DFT results

DFT-r2SCAN run on orthorhombic BAl2PAs2 (space group Immm, no. 71) finished: theoretical density = 4.278 g/cm³, mean nearest-neighbour distance = 2.350 Å, unit-cell edge length a = 3.393 Å, b-axis length = 5.224 Å, length of lattice vector c = 10.76 Å, mean distance between the boron site and the 6 closest atoms = 2.403 Å